| Formula | Symmetry | System | Functional | Formation enthalpy [eV atom⁻¹] |
|---|---|---|---|---|
| lonsdaleite Si | - | - | DFT (r2SCAN) | 0.01 |
| Ac4P3Se | Cmmm | - | DFT (r2SCAN) | -1.92 |
| Zn5Te4Se | I-4 | - | DFT (r2SCAN) | -0.62 |
| Ba2YAs3 | C2/m | - | DFT (r2SCAN) | -1.20 |
| InBr2 | Pnna | - | r²SCANh | -0.96 |
| FeIn3 | P42/mnm | no spin | DFT (r2SCAN) | 0.14 |
| Sc4GeTe3 | Cmmm | - | DFT (r2SCAN) | -1.27 |
| InGaBi2 | I-42d | - | r²SCAN+rVV10 | -0.01 |
| Ti2Bi | I4/mmm | - | r²SCAN+rVV10 | -0.24 |
| Y4Mg3Ir2 | P2/m | - | DFT (LDA) | -0.46 |
| SnGe2O6 | C2/c | - | hybrid DFT (HSE06) | -1.64 |
| NaGaTe2 | I4/mcm | - | r²SCANh | -0.75 |